Computed values

- cubic W in #223, vacancy-assisted Bi migration, on W's site, paired with a vacancy of W: r²SCAN (remark: this method missed its lab check on differences between solutes) activation energy of diffusion with equilibrium vacancies 6.01 eV, diffusion activation energy at constant vacancy concentration 2.24 eV
- entrance-channel complex of the gas-phase AlCl3 + GeH3 → AlCl2 + GeH3Cl abstraction, doublet: PBE0-D3(BJ)//ωB97X-D3(BJ) (remark: not checked against measurements) ΔH(298 K) relative to separated reactants -49.6 kJ/mol
- reaction Al(iPr-amd)(C2H5)* → Al(iPr-amd)* + C2H5* on Al/Cu-terminated θ-CuAl2(101), iPr-amd: N,N'-diisopropylacetamidinate: harmonic transition-state theory on r2SCAN+rVV10//rev-vdW-DF2 (remark: the same calculation in rev-vdW-DF2 missed its lab check on barriers) log10 k_fwd (s⁻¹) at 200 °C 3.4, log10 k_fwd (s⁻¹) at 300 °C 5.2, log10 k_fwd (s⁻¹) at 400 °C 6.4, 300 °C reverse rate constant per site at unit coverages, log10(k/s⁻¹) 7.3
- Ga-substituted polar orthorhombic Hf0.75Zr0.25O2 with Ga on 12.5% of cation sites and 3.12% of the O sites vacant to compensate it, stress-free, one quasi-random Hf21Zr7Ga4O62 cell, single domain, axis 1 the long one and 3 along the polarization as counted from fluorite: PBEsol (remark: not checked against measurements) elastic modulus C44 68 GPa, elastic modulus C55 55 GPa, elastic modulus C66 82 GPa
- amorphous ternary oxide containing indium and gallium in a mole ratio of 1 to 2, H atom (neighbours Ga at 1.63 Å (which has 3 O), In at 2.22 Å (4 O), In at 2.31 Å (5 O); nearest O at 2.68 and 2.71 Å) at an O vacancy holding one H (charge +1; as H on metal; the missing O was bonded to 2 In and 2 Ga; nearest metals Ga at 1.9 Å, In at 2.1 Å, In at 2.3 Å, Ga at 2.5 Å and Ga at 3.7 Å): LAK on r2SCAN geometries (remark: such values missed their lab check, which had only other elements; a learned potential made the glass; the structure isn't a minimum in HSE06) electric quadrupole coupling constant C_Q of the ²H nucleus 0.066 MHz, asymmetry parameter η of the electric field gradient tensor 0.33
- step N2H4* → NH2NH* + H* on p-cymene-precovered Ru(10-15) (0.6 p-cymene/nm²), 1.69 nm² cell, cymene: p-cymene: rev-vdW-DF2 (remark: the search may have missed a lower arrangement of the layer) dTS(N-H), breaking bond 1.52 Å, ν_imag of the transition state (magnitude, slab frozen) 1215 cm-1, net Bader charge of the adsorbate at the transition state -0.20 e, zero-point vibrational energy correction to the forward reaction barrier -0.24 eV
- alpha-Ge, Co at a substitutional site, at the measured lattice, charge -1, spin 1, about C3v symmetry, nucleus: Ge with 1 Co at 2.39 Å and 3 Ge at 2.44 to 2.46 Å, 2.39 Å from the atom with the most spin: PBEsol on HSE06 geometries (remark: a mean over unlike nuclei or directions; sensitive to the k-mesh; rough, as it's sensitive to the k-mesh; the isotropic part lacks core polarization) isotropic ⁷³Ge hyperfine constant 3.13 MHz, anisotropic ⁷³Ge hyperfine coupling constant b (A∥ = a + 2b) 0.94 MHz
- bimolecular gas-phase exchange RuCl4 + SiH(CH3)3 → RuHCl3 + SiCl(CH3)3: ωB97M-V//ωB97X-D3(BJ) Eckart tunneling correction factor for the highest transition state at 100 °C 1, Eckart tunneling correction factor for the highest transition state at 200 °C 1, Eckart tunneling correction factor for the highest transition state at 300 °C 1, Eckart tunneling correction factor for the highest transition state at 400 °C 1
- NH3* decomposition to NH2* + H* over Rh(111) in the presence of coadsorbed ethylcyclopentadienyl (EtCp) at 1.9 nm⁻², 1.57 nm² cell: r2SCAN+rVV10//rev-vdW-DF2 (remark: not checked against measurements; the slab's lower magnetic state isn't used) reaction energy relative to isolated adsorbed species, without coadsorbate interactions -0.08 eV
- trigonal Ta2C in #164, Be dopant on a C site: RPBE on r2SCAN geometries (remark: not checked against measurements) Be impurity formation energy, referenced to bulk Be and diamond 3.30 eV
- Co(CO)3(NO)* dissociation to Co(CO)2(NO)* and CO* on the Si-terminated CoSi2(111) surface at a precoverage of 8.1 H nm⁻², 1.12 nm² cell: optB88-vdW//rev-vdW-DF2 (remark: the same calculation in rev-vdW-DF2 missed its lab check on clean surfaces' barriers; counts from the reactant's rearranged layer; the top may be too high, as its layer is in a higher form than the reactant's; any barrier to entering the layer is left out) Ea,app (from the gas-phase reactant) 0.21 eV
- monoclinic Ga2O3, Pd dopant on a Ga site, octahedral Ga site, charge +1, no free-carrier scattering, 1e20 defects/cm³, averaged over directions: r2SCAN + T-matrix and Boltzmann transport (remark: this method missed its lab check on dopants that give free carriers; the defect's scattering is probably a little low) lattice thermal conductivity κL at 200 K 29.1 W/mK, lattice thermal conductivity κL at 400 K 12.9 W/mK, lattice thermal conductivity κL at 600 K 8.37 W/mK
- amorphous ternary oxide containing gallium and zinc in a mole ratio of 5 to 1, O atom (neighbours Ga at 1.75 Å (which has 4 O), Ga at 1.78 Å (4 O)), defect-free, quenched sample 5, 1 eV broadening, energy scale calibrated to ZnO's measured peak: r2SCAN with a full core hole (remark: such values missed their lab check; a learned potential made the glass) 5th peak energy in O K-XANES (of 5 peaks) 547.4 eV
- amorphous ternary oxide containing indium and gallium in a mole ratio of 2 to 1, In atom (neighbours O at 2.06, 2.08, 2.10, 2.18 and 2.18 Å; nearest metal Ga at 3.01 Å; 3.03 Å from the defect) at interstitial H (charge +1; as a hydroxyl; nearest metals In at 2.5 Å, In at 2.6 Å, In at 2.8 Å, Ga at 2.9 Å and In at 3.0 Å): r2SCAN ΔSCF (remark: not checked against measurements; a learned potential made the glass; includes a lasting rearrangement of the glass; without the cell's charged background, about 0.2 eV higher per unit of positive charge) indium 3d core-level binding energy minus its mean value in the film without defects -0.21 eV
- BAs (F-43m) with C replacing 1.56% of the As atoms (5.7×10²⁰ cm⁻³), periodic array of neutral dopants, at the undoped r2SCAN lattice, no spin-orbit coupling: TASK on r2SCAN geometries (remark: not checked against measurements) VBM energy of the doped crystal relative to the pristine VBM, after alignment at the host cores 0.038 eV, fraction of spectral weight preserved at the valence band edge 99 %, C character at the top of the valence band 1.1 %, energy shift of the bottom of the conduction band on doping, with the cores of the host atoms lined up 0.034 eV, unfolded weight at the conduction band edge Ec 99 %, percentage contribution of carbon to the conduction band minimum (CBM) 0.1 %
- wurtzite GaN co-doped with Zn (8.33% of cation sites) and Hf (8.33% of cation sites), (0001) film at +2% biaxial strain, one quasi-random Ga40Zn4Hf4N48 cell: r2SCAN+rVV10 mean Bader charge on Ga atoms 1.65 e, mean Bader charge on Zn atoms 1.11 e, mean Bader charge on Hf atoms 2.35 e, mean Bader charge on N atoms -1.67 e
- fluorinated monoclinic ZrO2(-111) surface at a F coverage of 18.0 nm⁻², ligand transfer F* + AlCl2(CH3) → Cl* + AlFCl(CH3), which hands Cl to a top Zr atom (originally bonded to 5 F and 3 O), 1.33 nm² cell: transition-state theory on rev-vdW-DF2//r2SCAN+rVV10 (remark: r2SCAN+rVV10 missed its lab check on barriers; a higher saddle may lie on the way; the barrier may be largely the molecule's release from another site; the products lie above the transition state; the starting site has a lower form; the surface is metastable, as it has a lower form) log10 of the rate of passing over the activation barrier in s⁻¹ per available site, gas reactant at 1 Torr, 350 °C 4.3, log10 of the surface reaction rate constant in s⁻¹ at 150 °C, from the adsorbed state 6.8, log10 of the surface reaction rate constant in s⁻¹ at 250 °C, from the adsorbed state 7.9, log10 of the surface reaction rate constant in s⁻¹ at 350 °C, from the adsorbed state 8.6
- unmodified (001) face of monoclinic-phase HfO2, etch step *HfBr2 + HBr(g) → *HfBr2-Br + H (on 1 O), where Br is shared with Hf (HBr splitting its H-Br bond; once the site has reacted with 2 HBr), 1.06 nm² cell: r2SCAN+rVV10 (remark: the surface is metastable, as it has a lower form) qTS(Hf) of the reacting atom (Bader) 2.61 e, qTS(O) of the reacting atom (Bader) -1.28 e, qTS(Br) of the reacting atom (Bader) -0.40 e, qTS(H) of the reacting atom (Bader) 0.35 e
- amorphous In-Zn oxide (In:Zn = 1:2), Zn atom (bonded to 4 O; 3.16 Å from the defect) at two interstitial H from a split H2 (charge 0; as one H on metal and a hydroxyl; the metals nearest to either H are Zn at 1.6 Å, Zn at 2.4 Å, Zn at 2.4 Å, Zn at 2.5 Å and In at 2.6 Å): r²SCAN (remark: not checked against measurements; a learned potential made the glass; with the core hole its sign may differ) ΔEB(Zn 1s, initial state) with respect to the pristine-film Zn average -0.32 eV, defect-induced initial-state shift in the Zn 1s binding energy of the same atom 0.00 eV
- SiGe etching by aqueous HF2⁻ plus NH4⁺ (cluster SiH(GeH3)(OH)-GeH3, Si-Ge bond broken), 3 further explicit waters, etchant at 1 mol/L, its parts already together, associative path: ωB97M-V/SMD//B3LYP-D4 (remark: this method missed its lab check; the change with temperature is unreliable; ωB97M-V's barriers for Ge and SiGe are far above those from measured etch rates) Gibbs free energy barrier at 80 °C (largest rise from the reactants or any preceding minimum) 67.9 kJ/mol, per-bond log10 TST rate (rate in s⁻¹) for 1 M preassociated etchant at T = 80 °C 2.8
- complex of hydrogen with silicon-site boron close to where HfO2 meets (001)-oriented Si, 0.0 Å into the amorphous HfO2 from interface 1, the upper (001) face of Si against HfO2: r²SCAN (remark: one site in one model; includes a wider rearrangement of the stack; the passivant doesn't stay bonded at the defect; not checked against measurements) binding energy Eb (> 0 if bound) with respect to the H interstitial 7.9 Å deep in Si, for EF at the Si VBM 1.87 eV
- hexagonal NbSi2 in #180, Ca dopant on a Nb site: r²SCAN (remark: not checked against measurements) solution energy of Ca relative to bulk Ca and bulk Nb 3.31 eV
- bare β-Mo2N(001), ordered monolayer of the thiol C8H18S (R-SH → RS* + ½ H2, R = octyl), 3.69 molecules per nm², 2 per cell: BEEF-vdW on rev-vdW-DF2 geometries (remark: not checked against measurements; r2SCAN+rVV10's magnetism here may be an artefact; the uncoated surface has a lower, rebuilt form) grafting energy per molecule from the vapour onto the ungrafted surface (favourable when negative) -2.31 eV
- one Ga atom on suspended single-layer 1H-MoSe2 with a vacancy cluster of one Mo plus three nearest-neighbour Se atoms, cut from the top face: r2SCAN+rVV10 (remark: not checked against measurements; a trap on the path costs more to leave; from below, a trap on the path costs more to leave; leaving the opening costs more) top-to-bottom penetration barrier (Eb) from the as-landed adsorbed state 0.18 eV, crossing barrier from the lower face to the upper face, with the landed adatom as initial state 0.07 eV